First-principles data

When wurtzite AlN(0001) sandwiched between short-circuited Ru(0001) electrodes (8 cation planes thick, hcp Ru strained to fit the film, abrupt single-domain model, with 1/3 N added for each outermost cation at its top interface, polarized away from the top interface, at the interface that the polarization points toward) is calculated with r2SCAN+rVV10 (remark: not checked against measurements), the areal density of contacts from the film's Al to the electrode's Ru is 24.0 per nm², the shortest length of contacts from the film's Al to the electrode's Ru is 2.62 Å and the mean length of contacts from the film's Al to the electrode's Ru is 2.88 Å.